DFT results

r²SCAN gives SrCuC (space group P-1) a D_calc of 4.96 g/cm³, an E_compound − E_competing phases of 68 meV/atom, a cohesive energy per atom of 4.49 eV atom⁻¹ and a D(E_F) of 0.24 per eV per atom.
r²SCAN+U predicts that YCrNbO6 (space group P4/nmm) has a D_calc of 5.04 g/cm³, an E_compound − E_competing phases of 334 meV/atom and a D(E_F) of 0.14 per eV per atom.